Simulation summary

rev-vdW-DF2 run on zirconium monotelluride [P-6m2], substitutional Na impurity at the Zr site, site fraction 1/18 (remark: doubtful: it includes the strain energy of another functional's geometry) finished: substitution energy = 1.21 eV
vdW-DF-C09 run on SrCu2AsSb [P4/nmm], substitutional Sn impurity at the Sb site, site fraction 1/8 (remark: doubtful: it includes the strain energy of another functional's geometry) finished: substitution energy = 0.45 eV
MACE-MPA-0 (machine-learned potential) run on Hf5RuZn4 [P4/mmm], substitutional Ti impurity at the Hf site (site 1 of 3), site fraction 1/20 finished: substitution energy = 0.07 eV
HSE06+D3(BJ) run on AgS2 [Fmmm], substitutional Cu impurity at the Ag site, site fraction 1/10 (remark: doubtful: it includes the strain energy of another functional's geometry) finished: substitution energy = -0.24 eV
optPBE-vdW run on lithium niobate-type zinc metagermanate, substitutional Fe impurity at the Ge site, site fraction 1/8 (remark: doubtful: it includes the strain energy of another functional's geometry) finished: substitution energy = 1.56 eV
SevenNet-0 (machine-learned potential) run on Ta2Se [P4/nmm], substitutional Na impurity at the Ta site (13-fold site), site fraction 1/16 (remark: doubtful: it includes the strain energy of another functional's geometry) finished: substitution energy = 1.04 eV
optB88-vdW run on Ti3AlC2 [P63/mmc], Sb substituting for Al, 1 in 8 (remark: doubtful: it includes the strain energy of another functional's geometry) finished: substitution energy = -0.46 eV
GGA-PBEsol run on Ti6CN2 [P42/mnm], substitutional P impurity at the N site, site fraction 1/8 finished: substitution energy = 3.11 eV
PET-OMAD-S (machine-learned potential) run on NbW3CN3 [Cm], substitutional Mo impurity at the W site (next to 1 C and 5 N), site fraction 1/9 finished: substitution energy = -0.43 eV
r²SCAN run on HfGaAl2 [I4/mmm], substitutional Si impurity at the Al site, site fraction 1/18 finished: substitution energy = -0.03 eV
vdW-DF-cx run on CuCo2Te4 [I41/amd], substitutional P impurity at the Te site, site fraction 1/16 (remark: doubtful: it includes the strain energy of another functional's geometry) finished: substitution energy = 0.02 eV
MS1 run on SrYPb6 [Fm-3m], substitutional Ag impurity at the Pb site, site fraction 1/24 (remark: doubtful) finished: substitution energy = 0.38 eV
GGA-PBEsol run on WNi7 [P-6m2], substitutional Fe impurity at the Ni site (site 2 of 3), site fraction 1/21 finished: substitution energy = 0.18 eV
vdW-DF3-opt1 run on CaYSc2Se4 [P2/m], substitutional Pb impurity at the Ca site, site fraction 1/4 (remark: doubtful: it includes the strain energy of another functional's geometry) finished: substitution energy = 3.91 eV
GGA-PBEsol run on In7P6Sb [Cm], substitutional Mg impurity at the In site (site 5 of 7), site fraction 1/21 finished: substitution energy = -0.39 eV
GGA-PBEsol run on Mg2ScTaO6 [R3], substitutional Ti impurity at the Sc site, site fraction 1/4 (remark: doubtful) finished: substitution energy = 2.21 eV
PET-OMat-S (machine-learned potential) run on Cs2MnSnTe4 [P-1], substitutional Cu impurity at the Mn site, site fraction 1/4 finished: substitution energy = 0.79 eV
GGA-PBEsol run on Ba3Ir4Ge16 [Fmmm], Sr substituting for Ba (18-fold site), 1 in 6 finished: substitution energy = 0.34 eV
HSE run on MgWPt2 [P4/mmm], substitutional Pb impurity at the Mg site, site fraction 1/8 (remark: doubtful) finished: substitution energy = 1.89 eV
r²SCAN run on PtAgCuAl9 [P4mm], substitutional Ga impurity at the Al site (site 9 of 9), site fraction 1/36 finished: substitution energy = 0.12 eV
r2SCAN+rVV10 run on β-magnesium molybdate [C2/m], substitutional Ni impurity at the Mo site (site 2 of 2), site fraction 1/4 (remark: doubtful: it includes the strain energy of another functional's geometry) finished: substitution energy = 9.88 eV
r2SCAN+rVV10 run on SrNi2ZnF8 [Cmmm], substitutional S impurity at the F site (next to 2 Ni and 1 Zn), site fraction 1/32 finished: substitution energy = 3.94 eV
r2SCAN-L run on Au3Cu2Ge [P4/mmm], substitutional Sb impurity at the Ge site, site fraction 1/4 (remark: doubtful: it includes the strain energy of another functional's geometry) finished: substitution energy = 0.01 eV
r2SCAN+rVV10 run on pyrite-type lead dioxide, substitutional Ir impurity at the Pb site, site fraction 1/8 finished: substitution energy = 0.52 eV
HSE06+D3(BJ) run on TaAt4 [C2/m], S substituting for At (site 3 of 3), 1 in 24 (remark: doubtful: it includes the strain energy of another functional's geometry) finished: substitution energy = 0.37 eV
GGA-PBEsol run on Ta2RuSi2 [C2/m], substitutional As impurity at the Si site, site fraction 1/12 finished: substitution energy = 1.11 eV
LDA run on Co2Al3 [I4/mmm], substitutional Cu impurity at the Co site, site fraction 1/10 (remark: doubtful: it includes the strain energy of another functional's geometry) finished: substitution energy = 1.02 eV
TM run on rock-salt yttrium nitride [Fm-3m], substitutional Au impurity at the Y site, site fraction 1/16 finished: substitution energy = 6.97 eV
optB88-vdW run on beta-TaNO, substitutional Au impurity at the Ta site, site fraction 1/8 (remark: doubtful: it includes the strain energy of another functional's geometry) finished: substitution energy = 10.43 eV
r²SCAN run on MnFeCo2Ni4 [P-4m2], substitutional Pd impurity at the Ni site (next to 4 Co, 2 Fe, 2 Mn and 4 Ni), site fraction 1/16 finished: substitution energy = 0.13 eV
HSE run on Ga3AlAsSb3 [Pmm2], Pb substituting for Ga (next to 4 Sb), 1 in 12 (remark: doubtful: it includes the strain energy of another functional's geometry) finished: substitution energy = 1.77 eV
GGA-PBEsol run on Sr3CaHf4O12 [Pm], substitutional Sc impurity at the Hf site (site 2 of 2), site fraction 1/8 finished: substitution energy = 2.85 eV